{"compound": "(101)-oriented α-cristobalite SiO2 with a single-silanol surface concentration of 4.9 × 10¹⁴ cm⁻²", "system": "Mg atom (in Cl3HfMgO; bonded to O, and to 4 O of the surface) of the adsorbed product of the step Mg-O-H* + HfCl4 → Mg-O-HfCl3* + HCl (earlier: MgCp2 binds at O-H and loses Cp as CpH, then H2O replaces the grafted group's Cp with OH, releasing CpH), at a coverage of 0.61/nm²", "method": "PBEsol ΔSCF on r2SCAN+rVV10 geometries", "remark": "its lab check passed, but had no case like this; its calibration, in a metal, may not carry over; the product may have lower forms", "core-level Mg 2p3/2 binding energy (from the vacuum level of the adsorbate-free surface, calibrated to one measured line) [eV]": 56.30}
{"compound": "m-HfO2(-111) surface with mixed hydroxylation, 2.3 bridging and 2.3 terminal OH per nm²", "system": "reaction O-H* + SiMe3(OEt) → O-SiMe3* + EtOH (first ligand exchange), 1.31 nm² surface cell", "method": "rev-vdW-DF2//r2SCAN+rVV10", "remark": "not checked against measurements", "adsorption energy before reaction (negative if bound) [eV]": -1.02, "reaction energy (from the separated reactants to the separated products, at the best site found) [eV]": -0.42}
{"compound": "gaseous FeF2(CO)3", "system": "name: tricarbonyldifluoroiron", "method": "ωB97X-D3(BJ)", "zero-point energy [eV]": 0.644}
{"compound": "bare α-Al2O3(0001)", "system": "Si atom (bonded to 3 O of the surface) of reacted SiF2 (split into Si (on O) and 2 × F (on Al)), coverage 0.73 per nm²", "method": "HSE06 ΔSCF on r2SCAN+rVV10 geometries", "remark": "its lab check passed, but had no case like this; other products may be lower", "core-level Si 2p3/2 binding energy (from the vacuum level of the adsorbate-free surface, calibrated to one measured line) [eV]": 106.57}
{"compound": "the aqueous cleavage of the Si-N bond of Si(OH)3-N(SiH3)2 (a cluster model of silicon nitride) by HO2⁻ (keeping its O-O bond)", "system": "3 further explicit waters, etchant at 1 mol/L, associative path", "method": "ωB97M-V/SMD//B3LYP-D4", "remark": "this method missed its lab check; ωB97M-V's Si-N barriers are far below those from measured etch rates", "gas-phase electronic part of the Gibbs energy barrier at 25 °C [kJ/mol]": 80.9, "continuum solvation part of the Gibbs energy barrier at 25 °C [kJ/mol]": -12.2, "zero-point part of the Gibbs energy barrier at 25 °C [kJ/mol]": -2.3, "thermal enthalpy part of the Gibbs energy barrier at 25 °C [kJ/mol]": -1.5, "entropic (-TΔS) part of the Gibbs energy barrier at 25 °C [kJ/mol]": 4.2}
{"compound": "β-Ga2O3", "space_group": "C2/m", "system": "W on Ga's site, on the Ga site with 6 O neighbours at a mean 2.00 Å, net spin 1 μB at charge +2 and 2 μB at charge +1", "method": "HISS", "remark": "the carrier changes its orbital on the way; the host also self-traps holes; from an extrapolated curve; such barriers missed their lab check, and real ones can be far lower", "classical capture barrier from the configuration-coordinate curves (hole capture at charge +1) [eV]": 1.37}
{"compound": "thermally driven ALD of Rh on Rh(211) with rhodium 2,4-pentanedionate, Rh(C5H7O2)3, followed by H2O", "system": "doses: 10 Pa for 2 s then 100 Pa for 10 s, with 5 s purges, acac: acetylacetonate", "method": "a mean-field microkinetic model on rev-vdW-DF2 (worse than guessing on published processes)", "remark": "this model missed its lab check; every site acts as a step edge in the model; the model has no sink for the precursor's carbon, so any that stays limits growth; saturation is unsure, as dense layers rebuild the surface; self-limited growth, with solid C favoured", "net Rh growth per cycle (100 °C) [atoms/nm²]": 0.23}
{"compound": "Mo-decorated (11-22)[1-100] symmetric tilt grain boundary in hcp Ru", "system": "solute in place of Ru, solute density per area 4.23 nm⁻²", "method": "r2SCAN + Landauer transport", "remark": "this method missed its lab check on pure metals' clean boundaries; may not be converged", "specific resistance added to the clean boundary's [fΩ m²]": 0.116, "specific resistance [fΩ m²]": 0.508, "mean electron reflection probability [%]": 46.1, "Landauer conductance per area [×10¹⁵ S/m²]": 0.9064}
{"compound": "amorphous InGaZnO4", "system": "O atom (bonded to 4 Zn; 3.15 Å from the defect) at an O vacancy holding one H (charge +1; as H on metal; the missing O was bonded to 1 In, 1 Ga and 1 Zn; nearest metals Ga at 2.0 Å, Zn at 2.0 Å, In at 2.5 Å, Zn at 3.2 Å and In at 3.4 Å)", "method": "LAK on r2SCAN geometries", "remark": "such values missed their lab check; a learned potential made the glass; the sign means little, as η is near 1", "quadrupole coupling C_Q of ¹⁷O [MHz]": -1.79}
{"compound": "gas-phase conversion of SiBr4 to SiBr3Cl via protonolysis by HCl with release of HBr", "method": "ωB97X-D3(BJ)", "reaction entropy at 298 K and 1 bar [J/(mol K)]": 13.4, "zero-point contribution to the reaction enthalpy [kJ/mol]": -0.4}
{"compound": "4H-carborundum", "system": "O_{C} defect, at a hexagonal (h) C lattice site, total spin moment 0 μB in the +2 charge state and 1 μB in the +1 charge state", "method": "r2SCAN meta-GGA", "remark": "such values missed their lab check", "emission width at 0 K (hole capture at charge +1) [eV]": 0.37}
{"compound": "an isolated pair of neutral Sc and As atoms", "system": "lowest electronic state found, relative to the separate atoms", "method": "scalar-relativistic Hartree-Fock", "remark": "not checked against measurements", "interaction energy (0.25 Å apart) [eV]": 7601.1, "interaction energy (0.3 Å apart) [eV]": 4938.3, "interaction energy (0.35 Å apart) [eV]": 3397.5, "interaction energy (0.4 Å apart) [eV]": 2439.7, "interaction energy (0.45 Å apart) [eV]": 1729.0, "interaction energy (0.5 Å apart) [eV]": 1235.0}